Simulation summary

compound, system, theory, remark, result
single Mo atom adsorbed on TiN(111) with a complete F overlayer at the bulk-continuation N sites, without surface reaction, r2SCAN+rVV10, this method missed its lab check; rests on an intact structure that is metastable against reacting with the surface; an idealized termination, "adatom binding energy E_b, free-atom reference (positive = bound) 0.20 eV"
isolated system of one neutral carbon atom and one neutral gold atom, "lowest state found, impact parameter b = 0, vs. E_cm", scalar-relativistic CCSD(T), not checked against measurements, apsis of the collision at 1000 eV 0.4527 angstrom; apsis of the collision at 3000 eV 0.3009 angstrom
CH₃CH₂CH₂CH₃(ads) on the mixed Mo–Si termination of tetragonal MoSi₂(110), -, optB88-vdW//rev-vdW-DF2, the same calculation in rev-vdW-DF2 missed its lab check on binding energies, harmonic Gibbs free energy of adsorption at 10 Pa and 200 °C 0.54 eV; harmonic Gibbs free energy of adsorption at 10 Pa and 300 °C 0.79 eV; harmonic Gibbs free energy of adsorption at 10 Pa and 400 °C 1.02 eV
polar orthorhombic (Pca21) HfO₂, "(011) film, biaxial strain ε = +1%, uniform switching, tetragonal pathway", HSE06 on r2SCAN+rVV10 geometries, "not checked against measurements; the tetragonal structure is no minimum here, so the path may pass by others", polarisation switching barrier 84.5 meV per formula unit